Computed values

Formula, Case, Theory, Remark, "Core-level C 1s binding energy (from the vacuum level of the adsorbate-free surface, calibrated to one measured line) [eV]"
(101)-oriented α-cristobalite SiO2 with a single-silanol surface concentration of 4.9 × 10¹⁴ cm⁻², "C atom (in a molecule with no bond to the surface; bonded to 2 H, C and Si) of intact adsorbed Si(nPr)(OMe)3, adsorption density 0.61 nm⁻²", HSE06 ΔSCF on r2SCAN+rVV10 geometries, "its lab check passed, but had no case like this", 290.61